Computed values

LAK run on orthorhombic Ni2PtSi (Pmc21), on the lattice of Ni2GeSi (remark: doubtful: the average over energy may be far from the value at the Fermi level itself, and can even change the other way) finished: electronic DOS in a window of about ±0.2 eV centered on the Fermi energy = 0.399 states/eV per atom
optB88-vdW run on CoFe2Se4 (C2/m) finished: electronic DOS in a window of about ±0.2 eV centered on the Fermi energy = 0.785 states/eV per atom, spin polarization around the Fermi energy = -14.32 %, largest local spin magnetic moment μ_spin = 0.917 Bohr magnetons
optB88-vdW run on δ-TaN (Fm-3m), at 2.5 GPa finished: electronic DOS in a window of about ±0.2 eV centered on the Fermi energy = 0.423 states/eV per atom, average band velocity magnitude at E_F = 9.674 10⁵ m/s
PBEsol+SOC run on W3Si2 (P4/mbm) finished: electronic DOS in a window of about ±0.2 eV centered on the Fermi energy = 0.508 states/eV per atom
DFT (PBEsol) run on orthorhombic BaCu3O4 (Cmmm), +2.25% uniaxial strain along [001], other dimensions held finished: electronic DOS in a window of about ±0.2 eV centered on the Fermi energy = 0.338 states/eV per atom, spin polarization around the Fermi energy = 1.61 %, applied uniaxial stress (σ > 0 for tension) = 1.431 GPa
PBEsol+SOC run on tetragonal RhPt2Cu4Ni (I4/mmm) finished: electronic DOS in a window of about ±0.2 eV centered on the Fermi energy = 1.370 states/eV per atom
HSE06 hybrid DFT run on monoclinic La4GeAsTe2 (P2/m), +0.5% biaxial strain in the (010) plane finished: electronic DOS in a window of about ±0.2 eV centered on the Fermi energy = 0.286 states/eV per atom, strain-induced change in total energy = 0.614 meV per atom, mean in-plane stress (negative in compression) = 0.582 GPa
HSE06 hybrid DFT run on monoclinic ordered In0.6Al0.4P (C2/m) finished: electronic DOS in a window of about ±0.2 eV centered on the Fermi energy = 0.330 states/eV per atom
PBEsol+SOC run on cubic AgAuSn (F-43m) finished: electronic DOS in a window of about ±0.2 eV centered on the Fermi energy = 0.379 states/eV per atom, average band velocity magnitude at E_F = 10.72 10⁵ m/s
BEEF-vdW run on trigonal Ti3STe5 (P3m1), +2% biaxial strain in the (0001) plane finished: electronic DOS in a window of about ±0.2 eV centered on the Fermi energy = 0.536 states/eV per atom
DFT (PBEsol) run on LaTi2FeO6 (R3) finished: electronic DOS in a window of about ±0.2 eV centered on the Fermi energy = 0.613 states/eV per atom, spin polarization around the Fermi energy = -87.90 %, largest local spin magnetic moment μ_spin = 3.408 Bohr magnetons
DFT (PBEsol) run on orthorhombic Ta3W2Mo3 (Immm), +0.8% uniaxial strain along [010] finished: electronic DOS in a window of about ±0.2 eV centered on the Fermi energy = 0.457 states/eV per atom, strain-induced change in total energy = 0.886 meV per atom, applied uniaxial stress (σ > 0 for tension) = 2.357 GPa
HSE06 hybrid DFT run on monoclinic ordered La2Ru2Al0.5Ga0.5 (C2), -2.4% biaxial strain in the (100) plane finished: electronic DOS in a window of about ±0.2 eV centered on the Fermi energy = 0.367 states/eV per atom, strain-induced change in total energy = 7.754 meV per atom, mean in-plane stress (negative in compression) = -2.138 GPa
HSE06 hybrid DFT run on monoclinic HfTaNbWC4 (Cm), -1.5% uniaxial strain along [001], other dimensions held finished: electronic DOS in a window of about ±0.2 eV centered on the Fermi energy = 0.239 states/eV per atom, strain-induced change in total energy = 5.065 meV per atom, applied uniaxial stress (σ > 0 for tension) = -9.932 GPa
HSE06 hybrid DFT run on rhombohedral ordered Ge0.5Si0.5C (R3m), at 1.5 GPa finished: electronic DOS in a window of about ±0.2 eV centered on the Fermi energy = 0.139 states/eV per atom
HSE06 hybrid DFT run on orthorhombic MgZrSc5Sn (Amm2) finished: electronic DOS in a window of about ±0.2 eV centered on the Fermi energy = 1.054 states/eV per atom
r²SCAN-L run on Cd6Au (R-3) finished: electronic DOS in a window of about ±0.2 eV centered on the Fermi energy = 0.294 states/eV per atom
HISS run on orthorhombic Fe2PdAl2B2 (Cmmm), -2.4% biaxial strain in the (001) plane, other dimensions held finished: electronic DOS in a window of about ±0.2 eV centered on the Fermi energy = 0.157 states/eV per atom, spin polarization around the Fermi energy = -2.41 %, largest local spin magnetic moment μ_spin = 2.059 Bohr magnetons
DFT-LDA run on cubic TaW2 (Fd-3m) finished: electronic DOS in a window of about ±0.2 eV centered on the Fermi energy = 0.947 states/eV per atom, modulus of rigidity (Hill average) = 81.63 GPa, E_Hill = 223.7 GPa, elastic stiffness c11 = 370.0 GPa, elastic stiffness c12 = 246.3 GPa, elastic stiffness c44 = 98.26 GPa
r2SCAN meta-GGA run on monoclinic TiWAl6 (C2/m), +0.5% uniaxial strain along [100] finished: electronic DOS in a window of about ±0.2 eV centered on the Fermi energy = 0.190 states/eV per atom, strain-induced change in total energy = 0.305 meV per atom, applied uniaxial stress (σ > 0 for tension) = 1.327 GPa
r2SCAN meta-GGA run on Ta3TiC2Pb2 (P3m1) finished: electronic DOS in a window of about ±0.2 eV centered on the Fermi energy = 0.429 states/eV per atom, modulus of rigidity (Hill average) = 73.28 GPa, E_Hill = 189.1 GPa, elastic stiffness c11 = 244.3 GPa, elastic stiffness c12 = 86.24 GPa, elastic stiffness c13 = 113.5 GPa
r2SCAN meta-GGA run on orthorhombic VMnIrRh (Pmmm), +4.5% biaxial strain in the (001) plane, other dimensions held (remark: doubtful) finished: electronic DOS in a window of about ±0.2 eV centered on the Fermi energy = 1.058 states/eV per atom, average band velocity magnitude at E_F = 3.210 10⁵ m/s, spin polarization around the Fermi energy = -13.93 %, largest local spin magnetic moment μ_spin = 3.774 Bohr magnetons, local orbital moment on the most magnetic species = 0.020 Bohr magnetons, strain-induced change in total energy = 71.06 meV per atom
rSCAN run on tetragonal Au5AgSb (P4/mmm), -1.5% biaxial strain in the (100) plane finished: electronic DOS in a window of about ±0.2 eV centered on the Fermi energy = 0.375 states/eV per atom
TM run on tetragonal Y2Co5P2 (P4/mmm) (remark: doubtful) finished: electronic DOS in a window of about ±0.2 eV centered on the Fermi energy = 0.435 states/eV per atom
HSE06 hybrid DFT run on β-USi2 (P6/mmm), +3% biaxial strain in the (10-10) plane, other dimensions held finished: electronic DOS in a window of about ±0.2 eV centered on the Fermi energy = 0.499 states/eV per atom, spin polarization around the Fermi energy = 21.25 %, largest local spin magnetic moment μ_spin = 1.993 Bohr magnetons, strain-induced change in total energy = -42.05 meV per atom, mean in-plane stress (negative in compression) = 6.160 GPa
HISS run on rhombohedral NbCo (R-3m) finished: electronic DOS in a window of about ±0.2 eV centered on the Fermi energy = 0.613 states/eV per atom, spin polarization around the Fermi energy = 14.59 %, largest local spin magnetic moment μ_spin = 1.931 Bohr magnetons, ΔE (vs. Pmma phase) = -289.7 meV per atom
r2SCAN meta-GGA run on tetragonal Y4Ir3Au (P4/mmm), at 1.5 GPa (remark: doubtful) finished: electronic DOS in a window of about ±0.2 eV centered on the Fermi energy = 0.381 states/eV per atom
OFR2 run on orthorhombic SrPdSn2 (Cmcm) finished: electronic DOS in a window of about ±0.2 eV centered on the Fermi energy = 0.424 states/eV per atom
r²SCAN+SOC run on tetragonal MgFeRh4Al2 (P4/mmm) finished: electronic DOS in a window of about ±0.2 eV centered on the Fermi energy = 0.180 states/eV per atom, largest local spin magnetic moment μ_spin = 3.386 Bohr magnetons, largest orbital moment magnitude on any atom = 0.049 Bohr magnetons
AM05 run on orthorhombic TiV2Cr (Immm) finished: electronic DOS in a window of about ±0.2 eV centered on the Fermi energy = 1.331 states/eV per atom, average band velocity magnitude at E_F = 2.899 10⁵ m/s
DFT (PBEsol) run on trigonal Ce2O2S (P-3m1), +1% biaxial strain in the (0001) plane (remark: doubtful) finished: electronic DOS in a window of about ±0.2 eV centered on the Fermi energy = 2.527 states/eV per atom
N12-SX run on trigonal Ta2HfSiC4 (P3m1) finished: electronic DOS in a window of about ±0.2 eV centered on the Fermi energy = 0.250 states/eV per atom